Simulation summary

| Compound | Symmetry | Case | Functional | Remark | Formation enthalpy [eV] |
|---|---|---|---|---|---|
| Zn6S2Se3Te | P-4m2 | neutral Se vacancy (site 2 of 2), 24-atom cell, from the pure elements | PET-OMAD-S+D3(BJ) (machine-learned potential) | - | 3.45 |
| Sn2Zn2Ba3 | C2/m | neutral Sn self-interstitial, 28-site supercell, all Δμ = 0 relative to the elemental phases | mBEEF | doubtful: it includes the strain energy of another functional's geometry | -0.23 |
| Pt5Co3 | Cmmm | neutral Co vacancy (next to 2 Co and 10 Pt), supercell of 32 atoms, under cobalt-rich conditions | DFT (r2SCAN) | doubtful | 1.32 |
| CsPb2F5 | I4/mmm | neutral O interstitial, 32-atom cell, from the pure elements | PBEsol+D3(BJ) | doubtful: it includes the strain energy of another functional's geometry | 1.02 |
| Ru2La3 | R-3c | neutral La vacancy, supercell of 30 atoms, under lanthanum-rich conditions | hybrid DFT (HSE06) | doubtful: it includes the strain energy of another functional's geometry | 2.85 |
| VLa2MgO6 | R-3 | neutral antisite Mg on the La sublattice, 30-site supercell, all Δμ = 0 relative to the elemental phases | DFT (r2SCAN) | - | 3.87 |
| Fr3As | P63/mmc | neutral As self-interstitial, supercell of 24 atoms, under arsenic-rich conditions | hybrid DFT (HSE06) | doubtful: it includes the strain energy of another functional's geometry | 1.81 |
| Sc3Y5 | P4mm | neutral Sc vacancy (next to 4 Sc and 8 Y), supercell of 32 atoms, under yttrium-rich conditions | MACE-MPA-0 (machine-learned potential) | - | 1.79 |
| LaRbSiC4N8 | I-4 | neutral N vacancy (2-fold site), 30-site supercell, all Δμ = 0 relative to the elemental phases | DFT (PBEsol) | doubtful: the cell isn't fully relaxed | 3.37 |
| Ni2CoTi2Si10 | R-3m | neutral Ni vacancy, 45-site supercell, all Δμ = 0 relative to the elemental phases | vdW-DF-cx | doubtful: it includes the strain energy of another functional's geometry | 2.34 |
| Cu2Ge | P4/nmm | neutral Ge interstitial, 24-atom cell, Cu-rich | DFT (PBEsol) | doubtful: the cell, or its vacuum, may be too small for this result | 1.09 |
| CaYAgIn | F-43m | neutral Ag-on-Ca antisite, 32-atom cell, from the pure elements | PET-OMat-S (machine-learned potential) | - | 1.10 |
| LaZnRhGe2 | I-4m2 | neutral C interstitial, 25-atom cell, from the pure elements | DFT (r2SCAN) | - | 2.82 |
| Zn2Hg2OF6 | Fd-3m | neutral antisite Hg on the Zn sublattice, 44-site supercell, all Δμ = 0 relative to the elemental phases | DFT (PBEsol) | - | 3.48 |
| ordered In0.25Ga0.75P0.25As0.75 | R3m | neutral antisite P on the Ga sublattice (site 2 of 3), 32-site supercell, all Δμ = 0 relative to the elemental phases | hybrid DFT (HSE06) | doubtful: it includes the strain energy of another functional's geometry | 2.91 |
| GaZn3Hf2 | Pmm2 | neutral Zn vacancy (next to 1 Ga and 2 Zn), 36-site supercell, all Δμ = 0 relative to the elemental phases | DFT (PBEsol) | - | 1.93 |
| HfYBa2O6 | Fm-3m | neutral antisite Y on the Ba sublattice, 40-site supercell, all Δμ = 0 relative to the elemental phases | DFT (r2SCAN) | - | -1.10 |
| Hf3C2Si | P63/mmc | neutral Si vacancy, 36-atom cell, from the pure elements | BEEF-vdW | doubtful: it includes the strain energy of another functional's geometry | 2.15 |
| Sr2ZnGa4Ge3 | P-4m2 | neutral Ge-on-Ga antisite (site 1 of 3), 40-atom cell, from the pure elements | DFT (PBEsol) | - | 0.37 |
| PdHfSi | P21/m | neutral Si vacancy (next to 6 Hf and 3 Pd), 36-site supercell, all Δμ = 0 relative to the elemental phases | DFT (PBEsol) | - | 3.71 |
| ordered Sn0.4375Ge0.125Si0.4375 | P2 | neutral antisite Sn on the Ge sublattice, 32-site supercell, all Δμ = 0 relative to the elemental phases | DFT (PBEsol) | - | 0.06 |
| Mo2V2S5Se3 | Pm | neutral V vacancy (next to 1 S and 5 Se), 24-atom cell, from the pure elements | PET-MAD-S 1.6 (machine-learned potential) | doubtful: it includes the strain energy of another functional's geometry | 4.87 |
| TeI4 | P-1 | neutral I vacancy (site 3 of 4), supercell of 30 atoms, under iodine-rich conditions | optB88-vdW | doubtful: it includes the strain energy of another functional's geometry | 1.76 |
| Pd4Ge | Cmmm | neutral interstitial H, supercell of 30 atoms, under germanium-rich conditions | DFT (r2SCAN) | - | -0.09 |
| In5GaP2Sb4 | Pmm2 | neutral Ga-on-P antisite (next to 2 Ga and 2 In), 24-atom cell, from the pure elements | DFT (LDA) | - | 1.00 |
| CuCo4Nb | F-43m | neutral antisite Co on the Nb sublattice, 24-site supercell, all Δμ = 0 relative to the elemental phases | hybrid DFT (HSE06) | doubtful: it includes the strain energy of another functional's geometry | -0.11 |
| ZnNiRhSc | F-43m | neutral antisite Rh on the Sc sublattice, 32-site supercell, all Δμ = 0 relative to the elemental phases | PET-MAD-S 1.6 (machine-learned potential) | - | 2.05 |
| Zr2Y3N4 | P-3m1 | neutral Y vacancy (6-fold site), 36-site supercell, all Δμ = 0 relative to the elemental phases | hybrid DFT (HSE06) | doubtful: it includes the strain energy of another functional's geometry | 4.37 |
| PbSrBa2Se4 | P2/m | neutral Se vacancy (next to 3 Ba, 2 Pb and 1 Sr), 32-site supercell, all Δμ = 0 relative to the elemental phases | DFT (PBEsol) | - | 3.60 |
| Y8CTe3S3 | R-3m | neutral Y vacancy (5-fold site), 30-atom cell, from the pure elements | PET-OMAD-S (machine-learned potential) | - | 2.00 |
| Ag3K2RbSb2 | R-3m | neutral K vacancy, 32-site supercell, all Δμ = 0 relative to the elemental phases | DFT (r2SCAN) | - | 2.21 |
| NiV3O8 | C2 | neutral O vacancy (site 1 of 4), 24-site supercell, all Δμ = 0 relative to the elemental phases | DFT (r2SCAN) | doubtful: it includes the strain energy of another functional's geometry | 5.00 |